First-principles data

| Crystal | Space group | System | Theory | Magnetic moment [μB/atom] |
|---|---|---|---|---|
| V2CrC6 | #191 | same cell size and shape as V2CrB6 | PBEsol | 0.24 |
| FeIrNiGa | F-43m | - | r2SCAN+rVV10 | 1.00 |